{"formula": "monoclinic La6TeSe2S3", "sg": "C2/m", "xc": "r²SCAN+rVV10", "interband ε2 (3 eV)": 3.0, "interband ε2 (5 eV)": 7.0}
{"formula": "monoclinic Cs3Nd2ErSe6", "sg": "C2/m", "xc": "r²SCAN+rVV10", "electron effective mass [electron masses]": 0.49}
{"formula": "cubic TiVFe4", "sg": "F-43m", "xc": "DFT (r2SCAN)", "nearest neighbours (Fe–Fe) [Å]": 2.39, "nearest neighbours (Ti–Fe) [Å]": 2.81, "nearest neighbours (V–Fe) [Å]": 2.81}
{"formula": "monoclinic SrAg3Au9", "sg": "C2/m", "xc": "DFT (r2SCAN)", "resistivity times mean free path along worst axis [×10⁻¹⁶ Ω m²]": 20.1}
{"formula": "Cs2TlMnBr6", "sg": "Fm-3m", "xc": "r²SCAN+U+rVV10", "volume [Å³ per atom]": 34.4}
{"formula": "tetragonal Ca3MgO4", "sg": "P4/mmm", "xc": "DFT (r2SCAN)", "calculated band gap [eV]": 4.39}
{"formula": "CsK2V3F12", "sg": "P-1", "xc": "r²SCAN+U", "electrons per atom (filled shells, Cs 5p)": 5.9, "band centre from the valence band top (filled shells, Cs 5p) [eV]": -6.98, "electrons per atom (filled shells, K 3p)": 6.0, "band centre from the valence band top (filled shells, K 3p) [eV]": -12.94, "electrons per atom (filled shells, V 3d)": 2.9, "band centre from the valence band top (filled shells, V 3d) [eV]": -2.45}
{"formula": "tetragonal CoPd3Zn4", "sg": "P4/mmm", "xc": "DFT (r2SCAN)", "log moment slope with log volume": 0.57, "hydrostatic bulk modulus [GPa]": 153}